Simulation summary

At the r²SCAN level, Mn2RuGa in P4/mmm (at 8 GPa) shows a magnetic moment of 0.00 μB per atom. When Mn2RuGa (C1b, F-43m) is measured, the saturation moment per atom is 0.1 μB (cubic film). At the v2-sregTM level, Fe3Ga in Pm-3n shows a magnetic moment of 1.77 μB per atom. According to r2SCAN+D3(BJ), orthorhombic copper germanate (under +1.5% shear between [001] and [100]) has a magnetic moment of 0.20 μB per atom. According to DFT-LDA, TiCo2Sn in P4/mmm (biaxially strained by +0.5% in the (001) plane) has a magnetic moment of 0.32 μB per atom. Experiment gives unstrained TiCo2Sn (Fm-3m) a saturation moment per atom of 0.5 μB (low temperature compared to Tc, SQUID magnetometry).